DFT results

compound & theory & net magnetic moment [μB/atom] \\
\hline
antiperovskite Rb3AuO & r2SCAN+rVV10 & 0.00 \\